{"formula": "Zn3InGaO6", "sg": "R3m", "case": "+3% uniaxial strain along [0001], other dimensions held", "xc": "MACE-MPA-0 (machine-learned potential)", "energy relative to the unstrained cell [meV/atom]": 7.490, "uniaxial stress, positive in tension [GPa]": 6.350}
{"formula": "intermetallic SrAl2Ga2", "sg": "P-3m1", "xc": "PBE", "lowest optical phonon at the zone centre (negative if imaginary) [cm⁻¹]": 95.74}